DFT results

H_i in low-density a-InGaZnO<sub>4</sub> (ρ = 4.75 g/cm³), sample mean by HISS + transition-state theory with r²SCAN prefactors (remark: a learned potential made the glass; the activation energy is too high, to judge by measurements) → log10 defect diffusivity (cm²/s), 100 °C, E<sub>F</sub> at conduction band minimum, trapping at q = -1 -22.8, log10 defect diffusivity (cm²/s), 200 °C, E<sub>F</sub> at conduction band minimum, trapping at q = -1 -18.3, log10 defect diffusivity (cm²/s), 300 °C, E<sub>F</sub> at conduction band minimum, trapping at q = -1 -15.5, log10 defect diffusivity (cm²/s), 400 °C, E<sub>F</sub> at conduction band minimum, trapping at q = -1 -13.4